Computed values

bare Mo(110) versus amorphous Si3N4 with 4.3 F and 4.3 NH per nm², initial uptake of MoCl5 after the inhibitor (dimethylamino)trimethylsilane (100 Pa; a full layer wherever it stays), precursor at 10 Pa by transition-state theory on r2SCAN+rVV10 (no better than guessing on published processes) (remark: this method missed its lab check on sticking probabilities; first steps on ideal surfaces, not a film's selectivity; one patch of a glass that a learned potential made; the limits are for a further step that takes 1 s or no time; the slab has a lower form; this approach missed its lab check on selectivity; uptake on Mo(110) may be too high) => lower limit of log10 of the uptake rate on Mo(110) over that on fluorinated Si3N4 (250 °C) 0.5, lower limit of log10 of the uptake rate on Mo(110) over that on fluorinated Si3N4 (400 °C) 1.3, lower limit of log10 of the uptake rate on Mo(110) over that on fluorinated Si3N4 (550 °C) 1.8, upper limit of log10 of the uptake rate on Mo(110) over that on fluorinated Si3N4 (250 °C) 3.7, upper limit of log10 of the uptake rate on Mo(110) over that on fluorinated Si3N4 (400 °C) 3.8, upper limit of log10 of the uptake rate on Mo(110) over that on fluorinated Si3N4 (550 °C) 3.9